{"formula": "monoclinic hafnium ruthenium nitride (Hf₂Ru₅N₇)", "sg": "No. 12", "xc": "r²SCAN", "ΔHf [eV per atom]": -0.19}
{"formula": "aluminum antimonide (AlSb)", "case": "+1.6% [110] uniaxial strain, lateral dimensions fixed", "xc": "GGA-PBE", "mean nearest-neighbour (NN) spacing [Å]": 2.701, "shortest Sb nearest-neighbour distance [Å]": 2.701, "longest Sb–X distance (X = first-shell neighbor) [Å]": 2.714}
{"formula": "trigonal ordered GaSe₀.₈₇₅S₀.₁₂₅", "sg": "No. 156", "case": "-1.2% (0001) biaxial strain", "xc": "PBE+D3", "calculated Eg (direct) [eV]": 1.190}
{"formula": "monoclinic ordered Sn₀.₅Si₁.₅GeC", "sg": "No. 8", "case": "+1% (001) biaxial strain", "xc": "LAK", "calculated band gap [eV]": 0.37}